Relaxed structures from a DFT study of As on Ge's site next to F on O's site in GeO2 (P42/mnm)

They can include metastable forms, forms that only their symmetry keeps from distorting, and reference structures, such as a clean host or a free molecule. Many lattices were held, and may come from another functional. Learned potentials proposed many of the starting structures, and made any amorphous part.

A supercell with the defect (1 As, 1 F, 47 Ge and 95 O atoms, charge +1, net moment 1 μB), relaxed in HSE06:
144
Lattice="0 8.8233 8.6103 8.8233 0 -8.6103 0 8.8233 -8.6103" pbc="T T T"
O 7.487 7.486 -14.353
O 7.971 5.272 -12.914
Ge 6.62 6.621 -12.91
O 5.272 7.976 -12.918
O 7.983 9.664 -12.902
Ge 6.618 11.028 -12.911
Ge 8.822 4.412 -11.479
O 7.472 7.47 -11.472
Ge 4.414 8.825 -11.482
O 5.767 10.175 -11.482
O 7.472 11.879 -11.482
Ge 8.821 13.233 -11.482
Ge 8.818 8.829 -11.446
O 3.558 9.681 -10.051
O 7.966 14.088 -10.051
O 7.963 5.253 -10.037
Ge 6.616 6.614 -10.043
O 5.259 7.966 -10.046
O 7.966 9.681 -10.033
Ge 6.614 11.032 -10.043
O 5.267 12.379 -10.044
O 7.482 3.024 -8.584
O 5.753 5.763 -8.611
O 3.042 7.479 -8.614
O 7.467 7.467 -8.611
Ge 4.413 8.828 -8.613
O 1.374 10.177 -8.628
O 5.76 10.179 -8.61
O 7.468 11.887 -8.61
Ge 4.412 13.235 -8.607
Ge 8.818 13.233 -8.613
O 7.47 16.273 -8.628
Ge 6.499 2.323 -7.157
O 5.222 3.601 -7.176
O 3.547 5.277 -7.174
O 7.964 5.257 -7.179
Ge 2.219 6.604 -7.166
Ge 6.612 6.62 -7.179
O 5.256 7.968 -7.178
O 3.55 9.675 -7.175
O 7.968 9.679 -7.186
Ge 2.22 11.034 -7.17
Ge 6.614 11.032 -7.176
O 5.263 12.383 -7.172
O 7.972 14.096 -7.175
Ge 6.613 15.427 -7.17
O 0.851 7.973 -7.143
F 7.894 0.929 -6.959
O 7.47 7.469 -5.751
O 5.741 1.379 -5.741
O 3.058 3.068 -5.742
O 7.444 3.082 -5.741
Ge 4.388 4.435 -5.719
O 1.351 5.768 -5.731
O 5.755 5.765 -5.742
O 3.055 7.473 -5.731
Ge 0.065 8.759 -5.651
Ge 4.412 8.825 -5.738
O 1.337 10.16 -5.743
O 5.758 10.179 -5.744
O 3.054 11.877 -5.735
O 7.467 11.888 -5.744
Ge 4.41 13.237 -5.743
Ge 8.821 13.234 -5.738
O 5.77 14.593 -5.735
O 5.259 3.564 -4.304
O 3.554 5.269 -4.292
O 7.971 5.267 -4.307
Ge 2.221 6.602 -4.288
Ge 6.619 6.619 -4.314
O 0.876 7.947 -4.25
O 5.267 7.973 -4.305
O 3.552 9.676 -4.303
O 7.961 9.685 -4.347
Ge 2.202 11.027 -4.299
Ge 6.61 11.036 -4.312
O 0.848 12.374 -4.308
O 5.266 12.381 -4.312
O 3.56 14.086 -4.306
Ge 2.21 15.436 -4.309
Ge 8.808 8.838 -2.951
O 3.06 3.064 -2.879
Ge 4.418 4.405 -2.862
O 1.357 5.755 -2.858
O 5.76 5.763 -2.879
O 3.068 7.467 -2.858
O 7.476 7.468 -2.884
Ge 4.411 8.825 -2.868
O 1.354 10.175 -2.862
O 5.761 10.181 -2.871
O 3.063 11.884 -2.869
O 7.466 11.885 -2.871
Ge 4.423 13.224 -2.882
O 1.353 14.59 -2.871
O 5.762 14.584 -2.869
O 3.057 16.293 -2.871
Ge 2.222 2.223 -1.453
Ge 6.601 6.601 -1.453
O 7.972 9.674 -1.516
O 0.863 16.784 -1.48
O 0.848 3.548 -1.434
O 3.562 5.262 -1.433
Ge 2.21 6.613 -1.429
O 0.855 7.968 -1.424
O 5.276 7.975 -1.434
O 3.571 9.684 -1.427
Ge 2.209 11.031 -1.433
Ge 6.608 11.039 -1.435
O 0.857 12.387 -1.435
O 5.265 12.382 -1.425
O 3.563 14.084 -1.446
Ge 2.244 15.403 -1.441
O 3.061 3.063 0
Ge 0.008 4.411 0.003
O 1.357 5.758 0.003
O 5.76 5.762 0
O 3.065 7.467 0.003
Ge 0.001 8.822 0.001
Ge 4.413 8.815 0.004
O 1.356 10.179 -0.001
O 5.799 10.165 0.026
O 3.061 11.894 0
Ge 4.39 13.256 -0.01
O 1.344 14.605 -0.004
O 0.852 3.544 1.439
O 3.558 5.265 1.439
Ge 2.209 6.614 1.435
O 0.857 7.966 1.426
O 5.279 7.971 1.439
O 3.566 9.682 1.432
Ge 2.203 11.034 1.431
O 0.855 12.39 1.433
Ge 0 8.823 2.84
Ge 0.001 4.417 2.87
O 1.354 5.761 2.869
O 3.062 7.469 2.869
Ge 4.406 8.822 2.87
O 1.354 10.177 2.859
O 0.854 7.969 4.28
O 3.556 9.675 4.303
Ge 2.204 11.028 4.296
O 0.851 12.38 4.305
O 1.355 10.171 5.727
As 0.057 8.767 8.492
